At the PBEsol level, a Te atom occupying a Cl lattice site (TeCl) in tetragonal Pt2NCl (P-4m2, #115) (1/8 substitution) (remark: doubtful) shows a mean distance from the doped site to its 4 nearest neighbours of 2.528 Å.
At the PBEsol level, Ga substituting for Si (site 2 of 5) in SnSi5C6 (P3m1) (1 in 20) (remark: doubtful) shows a mean distance from the doped site to its 4 nearest neighbours of 2.033 Å.
According to PBEsol, a Sn atom occupying a Si lattice site (SnSi) in α-cristobalite SiO2 (1/8 substitution) has a mean distance from the doped site to its 4 nearest neighbours of 1.930 Å and a change in volume per atom of 4.274 %.
At the PBEsol level, Ga substituting for Sn in SnGeSi6 (P-42m) (1 in 4) (remark: doubtful) shows a mean distance from the doped site to its 4 nearest neighbours of 2.370 Å.
At the PBEsol level, a F atom occupying an O lattice site (FO) in tetragonal Cu2O (P42/nnm, #134) (25% F-doped, under +1.2% (001) epitaxial strain) shows a mean distance from the doped site to its 4 nearest neighbours of 2.268 Å.
According to r²SCAN, W substituting for Mo in Na2MoO4 (I41/amd) (1 in 4) (remark: doubtful) has a mean distance from the doped site to its 4 nearest neighbours of 1.794 Å.
At the PBEsol level, a S atom occupying an As lattice site (SAs) in cubic Ga4SbAs3 (P-43m, #215) (x_S = 16.7%) (remark: doubtful: the k-mesh, or the interpolation on it, may be too coarse) shows a mean distance from the doped site to its 4 nearest neighbours of 2.511 Å.
At the PBEsol level, a Zn atom occupying a Fe lattice site (ZnFe) in hexagonal BaFe2S4 (P63, #173) (1/8 substitution) shows a mean distance from the doped site to its 4 nearest neighbours of 2.292 Å.